First-principles data

At the DFT-r2SCAN level, Ti₃Ni₂Zn [P4/mmm] shows a density of electronic states g(E) within roughly 0.2 eV on either side of the Fermi level of 1.252 states/eV per atom.
At the HSE03 level, CdSnSTe [I-4m2] shows a density of electronic states g(E) within roughly 0.2 eV on either side of the Fermi level of 0.149 states/eV per atom.
At the rSCAN level, KRhBr₆ [R3̄] (remark: doubtful: a missing or small moment may come from starting with too little spin, or none) shows a density of electronic states g(E) within roughly 0.2 eV on either side of the Fermi level of 1.043 states/eV per atom.
At the DFT-HSE06 level, Sc₂CuO₄ [I4/mmm] shows a density of electronic states g(E) within roughly 0.2 eV on either side of the Fermi level of 0.068 states/eV per atom.
At the LDA+SOC level, SiTe2 [P63/mmc] (remark: doubtful) shows a density of electronic states g(E) within roughly 0.2 eV on either side of the Fermi level of 0.549 states/eV per atom.
At the HISS level, Ta₂W₃Co₄ [P3̄m1] shows a density of electronic states g(E) within roughly 0.2 eV on either side of the Fermi level of 0.319 states/eV per atom, a degree of spin polarisation around E_F of 26.00 % and a largest single-site spin moment (m_max) of 1.981 Bohr magnetons.
At the DFT-PBEsol level, Pt2Pd5 [C2/m] shows a density of electronic states g(E) within roughly 0.2 eV on either side of the Fermi level of 1.945 states/eV per atom.
According to DFT-r2SCAN, YMn₂Co₂ [I4/mmm] (remark: not the ground state) has a density of electronic states g(E) within roughly 0.2 eV on either side of the Fermi level of 1.093 states/eV per atom, a degree of spin polarisation around E_F of 23.26 % and a largest single-site spin moment (m_max) of 2.937 Bohr magnetons.